DFT results

Calculations on an N dangling bond (backed by two Si) with Se in place of the N near the interface of Si4O5N2 on Si(001) (3.7 Å from interface 2 on the amorphous Si4O5N2 side) with r²SCAN (remark: one site in one model; not checked against measurements) yield a passivation reaction energy (negative if exothermic) exchanging atoms with trigonal Se and N2 molecules (Fermi level at mid-gap of Si) of -0.49 eV.